First-principles data

compound; symmetry; case; method; remark; result
Ca₃Cu₂O₅; Immm; -; r²SCAN+U; -; "largest atomic moment 0.55 μB; magnetisation 0.00 T; lead of parallel spins over the best other order -155 meV per magnetic atom"
MnCu₇; I4/mmm; -; r²SCAN+DMFT at 600 K with a fixed double counting, paramagnetic, with an assumed rate for phonons; -; "resistivity at 600 K by DMFT 60 μΩ cm; Seebeck coefficient at 600 K by DMFT 28 μV/K"
Fe₂Pt₃(051); Fdd2; -; r²SCAN; -; surface energy 1.8 J/m2
Hf₂CO₂; P3̄m1; carriers: both; PBEsol, with HSE06's band energies; -; "momentum relaxation time of holes 30 fs; size of the Seebeck coefficient with 10¹⁸ holes per cm³, by that model 520 μV/K; acoustic phonons' share of the holes' resistance, to the nearest 5% 15 %; holes' density-of-states mass on HSE06's bands 2.03 mₑ; ambipolar mobility 128 cm²/(V s)"
ScMg3B8; P6/mmm; -; PBEsol; -; phonon-limited resistivity at 300 K 11 μΩ cm
Cs2BaSnTe4; P21/c; temperature: 300, mass of: Cs, mass: 39.1; Boltzmann equation in PET-MAD, on a structure that the potential relaxed and DFT didn't, with Cs's mass set to 39.1; -; "share of the lattice thermal conductivity that is tunnelling between modes at 300 K by the Boltzmann equation in a learned potential, with one element's mass changed 36.10 %; share of the heat-carrying phonons' scattering that is by four-phonon collisions at 300 K by the Boltzmann equation in a learned potential, with one element's mass changed 9.1 %; free path beyond which half of the heat is carried at 300 K by the Boltzmann equation in a learned potential, with one element's mass changed 11.9 nm; lattice thermal conductivity along a at 300 K by the Boltzmann equation in a learned potential, with one element's mass changed 0.30 W/(m K); lattice thermal conductivity along b at 300 K by the Boltzmann equation in a learned potential, with one element's mass changed 0.29 W/(m K); lattice thermal conductivity along c at 300 K by the Boltzmann equation in a learned potential, with one element's mass changed 0.30 W/(m K)"
CmVO₄; I4₁/amd; -; r²SCAN+U; without scattering by spins; "lattice thermal conductivity along a at 300 K by the Boltzmann equation in r2SCAN+U 7.35 W/(m K); lattice thermal conductivity along b at 300 K by the Boltzmann equation in r2SCAN+U 7.35 W/(m K); lattice thermal conductivity along c at 300 K by the Boltzmann equation in r2SCAN+U 8.81 W/(m K); lattice thermal conductivity in its best direction at 300 K by the Boltzmann equation in r2SCAN+U 8.81 W/(m K); mean lattice thermal conductivity with one isotope of each element at 300 K by the Boltzmann equation in r2SCAN+U 7.84 W/(m K)"
PbLa₂V₂WO₁₂; C2/c; temperature: 300; Boltzmann equation in PET-MAD, on a structure that the potential relaxed and DFT didn't; -; "mean lattice thermal conductivity at 300 K by the Boltzmann equation in a learned potential 1.20 W/(m K); lattice thermal conductivity in its best direction at 300 K by the Boltzmann equation in a learned potential 1.39 W/(m K); lattice thermal conductivity in its worst direction at 300 K by the Boltzmann equation in a learned potential 0.98 W/(m K); ratio of the best direction's lattice thermal conductivity to the worst's at 300 K by the Boltzmann equation in a learned potential 1.42; mean lattice thermal conductivity with one isotope of each element at 300 K by the Boltzmann equation in a learned potential 1.20 W/(m K); mean width of the phonons, as a share of their frequency, at 300 K by the Boltzmann equation in a learned potential 4.50 %"